Simulation summary

We ran rev-vdW-DF2 on an adatom of silicon on the (111)-oriented molybdenum surface (1.9 Si atoms per nm², energetically preferred site) (remark: this method missed its lab check on pure metals) and found that its adsorption energy (Si taken from solid Si, negative if exothermic) is -1.61 eV.
We ran CCSD(T) with measured sublimation enthalpies and rev-vdW-DF2's formation energy of the solid on the reaction NiCp2(g) + 6 SiH2Cl2(g) → NiSi2(s) + 2 CpH(g) + 4 SiHCl3(g) + 3 H2(g) and found that its enthalpy of reaction at 298 K is -1.89 eV.
We ran r2SCAN-D4//ωB97X-D3(BJ) on the gas-phase protolysis Pt(MeCp)(CH3)3 + HCl → Pt(CH3)3Cl + MeCpH (MeCpH: 1-methylcyclopentadiene) (remark: the same calculation in ωB97M-V missed its lab check on transition metals' reaction enthalpies) and found that its H(products) − H(reactants) at 298 K is 34.7 kJ mol⁻¹.
We ran PBE0-D3(BJ)//ωB97X-D3(BJ) on the gas-phase dissociative ionization e⁻ + MoCl5(NHMe) → MoCl5 + NHMe⁺ (rearranged) + 2 e⁻ (remark: not checked against measurements) and found that its thermochemical threshold at 0 K is 7.50 eV.
When Ag on Au's site in Au (Fm-3m) is calculated with GGA-PBEsol (remark: this method missed its lab check), the formation energy change ΔE$_{form}$ for a -1.5% hydrostatic change in cell volume is -9 meV, the formation energy change ΔE$_{form}$ for a +1.5% hydrostatic change in cell volume is 7 meV, the change in defect formation energy at -2% biaxial strain in the (111) plane is -4 meV, the change in defect formation energy at +2% biaxial strain in the (111) plane is 10 meV, the ΔE$_{f}$ at -1% strain under uniaxial stress along [100] is 0 meV and the ΔE$_{f}$ at +1% strain under uniaxial stress along [100] is 0 meV.
When an O atom (neighbours Zn at 1.91 Å (which has 3 O), Zn at 2.01 Å (4 O), Zn at 2.08 Å (4 O), Zn at 2.11 Å (4 O), Zn at 2.47 Å (5 O)) in a-InZnO (In:Zn = 1:3) (pristine, quenched model 3, 1 eV broadening, energies calibrated against the measured ZnO peak) is calculated with r2SCAN with half a core hole (remark: not checked against measurements; a learned potential made the glass), the O K-edge XANES peak height (absolute cross section, peak 1 of 4) is 1.20 Mb, the cross section at the 2nd of 4 maxima in the O K-edge NEXAFS is 0.81 Mb, the photoabsorption cross-section σ at the 3rd of 4 O K-edge peaks is 0.59 Mb and the maximum cross-section of the 4th of 4 peaks in the O K-edge absorption spectrum is 0.48 Mb.
We ran PBE0-D3(BJ)//ωB97X-D3(BJ) on the gas-phase dissociative electron attachment e⁻ + thd → (CH3)3CC(O)CHCO + tBu⁻ (parent molecule: the neutral radical of the 2,2,6,6-tetramethyl-3,5-heptanedionato ligand) (remark: not checked against measurements) and found that its thermochemical threshold at 0 K is 1.07 eV.
When a carbon dopant on an oxygen site paired with an oxygen vacancy in monoclinic hafnium oxide (P2$_{1}$/c, no. 14) (lowest-energy configuration for each charge state) is calculated with DD-r2SCAN (remark: the supercell may bias an open shell's anisotropy; not checked against measurements), the minimum eigenvalue of the elastic dipole tensor P(q = -1), electron chemical potential at the VBM (positive for a defect that expands the host) is 3.7 eV, the elastic dipole P$_{mid}$ (intermediate eigenvalue, positive for outward expansion of the crystal), charge -1, E$_{F}$ = VBM is 5.9 eV and the largest elastic dipole eigenvalue at charge -1, Fermi energy at the valence-band maximum (positive if the lattice expands) is 11.1 eV.
When acetylacetone (enol) adsorbed on wurtzite-structure (B4) CoO(0001) with 5.7 bridging OH per nm², standing in for the native oxide of cobalt (1.40 nm² periodic slab, gas held at 10 Pa) is calculated with transition-state theory on rev-vdW-DF2//r2SCAN+rVV10 (remark: not checked against measurements; this method nearly closes the oxide's gap), the log10 of the equilibrium fractional coverage by the intact molecule at 250 °C, ignoring reactions is -8.7.
When a silicon dopant on an aluminum site in aluminum nitride (trigonal C_3v center, charge q = +1) is calculated with r²SCAN, the ⟨d(Si–N)⟩ over 4 N neighbors of the defect Si is 1.779 Å and the net spin magnetic moment is 0 Bohr magnetons.
When the reaction 5 Al(CH3)3(g) + TiF4(g) → TiAl(s) + 4 Al(CH3)2F(g) + 7 CH3(g) is calculated with CCSD(T) with measured sublimation enthalpies and rev-vdW-DF2's formation energy of the solid, the enthalpy of reaction at 298 K is 10.20 eV.
We ran r2SCAN+rVV10 on HfO$_{2}$ (polar orthorhombic, No. 29) doped with Al and Ta on 12.5% and 12.5% of the cation sites respectively (σ = 0, single SQS configuration, Hf$_{24}$Al$_{4}$Ta$_{4}$O$_{64}$) and found that its mean Born effective charge on Al atoms is 3.37 e, its mean Born effective charge on Hf atoms is 5.20 e, its mean Born effective charge on Ta atoms is 6.10 e and its mean Born effective charge on O atoms is -2.54 e.
We ran PBE0-D3(BJ)//ωB97X-D3(BJ) on the gas-phase dissociative electron attachment e⁻ + MoOCl(NMe2) → MoCl(NMe2)⁻ + O (remark: not checked against measurements; a ground state's spin is unsure) and found that its thermochemical threshold at 0 K is 5.24 eV.
We ran ωB97M-V//PBE0-D3(BJ) on the gas-phase reaction cyclo[C(CCH2)CHCHCHCH] → cyclo[C(CCH)CHCHCHCH] + H and found that its 298 K enthalpy of reaction is 343.5 kJ mol⁻¹.
We ran ωB97M-V//ωB97X-D3(BJ) on the dipolar dissociation (DD) channel e⁻ + La(SH)$_{3}$ → [SH]⁻ + [La(SH)$_{2}$]⁺ + e⁻ (gas phase) (remark: not checked against measurements) and found that its thermochemical threshold at 0 K is 7.43 eV.
We ran HSE06 on r2SCAN geometries on an O atom (neighbours Zn at 2.05 Å (which has 4 O), In at 2.14 Å (5 O), In at 2.17 Å (6 O), In at 2.43 Å (5 O); 2.58 Å from the defect) at an O vacancy (charge +1; the missing O was bonded to 1 In, 1 Ga and 1 Zn; nearest metals In at 1.9 Å, Zn at 2.1 Å, Ga at 2.3 Å, In at 3.0 Å and In at 3.4 Å) in am-InGaZnO$_{4}$ (remark: a learned potential made the glass; it may ionize in a larger cell; this form is never the stable one in HSE06) and found that its local s spin magnetization inside the PAW sphere is 0.007 electrons and its α minus β p-electron population in the atom's PAW sphere is 0.048 electrons.